Compound  Case  Theory  Remark  Initial-state In 1s core-level shift (CLS) from the mean In binding energy in the defect-free film [eV]  In 1s binding energy shift in the initial-state approximation, relative to the same atom without the defect [eV]
amorphous In-Ga-Zn-O (In:Ga:Zn = 3:1:1)  In atom (bonded to 4 O and 1 H; to 5 O without the defect; 1.77 Å from the defect) at an O vacancy holding one H (charge -1; as H on metal; the missing O was bonded to 2 In and 2 Zn; nearest metals Zn at 1.7 Å, In at 1.9 Å, Zn at 2.2 Å, In at 2.4 Å and Zn at 3.3 Å)  DFT (r2SCAN)  not checked against measurements; a learned potential made the glass; it may ionize in a larger cell; metals trap two of the electrons, and in HSE06 such forms are almost never as stable as charge +1; without the cell's charged background, about 0.2 eV higher per unit of positive charge; with the core hole its sign may differ  -0.19  -0.36
amorphous In-Ga-Zn-O (In:Ga:Zn = 3:2:1)  In atom (bonded to 5 O; 3.61 Å from the defect) at an O vacancy holding two H (charge +2; as one H on metal and a hydroxyl; the missing O was bonded to 1 In, 1 Ga and 1 Zn; nearest metals Zn at 1.9 Å, Ga at 1.9 Å, In at 2.3 Å, Ga at 3.3 Å and In at 3.7 Å)  DFT (r2SCAN)  not checked against measurements; a learned potential made the glass; without the cell's charged background, about 0.2 eV higher per unit of positive charge; with the core hole its sign may differ  0.42  0.34
amorphous In-Zn-O with In:Zn = 1:2  In atom (bonded to 6 O; 2.94 Å from the defect) at interstitial H (charge -1; as H on metal; nearest metals Zn at 1.6 Å, Zn at 1.8 Å, Zn at 2.5 Å, In at 2.9 Å and Zn at 3.3 Å)  DFT (r2SCAN)  not checked against measurements; a learned potential made the glass; usually not the lowest form at this charge; without the cell's charged background, about 0.2 eV higher per unit of positive charge; with the core hole its sign may differ  -0.17  0.08
amorphous In-Ga-O with In:Ga = 3:1  In atom (bonded to 6 O; 2.91 Å from the defect) at interstitial H (charge -1; as a hydroxyl; nearest metals Ga at 2.3 Å, In at 2.7 Å, In at 2.8 Å, In at 2.9 Å and In at 3.1 Å)  DFT (r2SCAN)  not checked against measurements; a learned potential made the glass; metals trap two of the electrons, and in HSE06 such forms are almost never as stable as charge +1; includes a lasting rearrangement of the glass; without the cell's charged background, about 0.2 eV higher per unit of positive charge; with the core hole its sign may differ  0.10  -0.18